With r²SCAN, we obtain for a neutral vacant strontium site (Va_Sr) in Ba2SrSi6 (space group P-1) (36-atom host supercell, chemical potentials taken from the elemental phases) an E_form of 2.59 eV.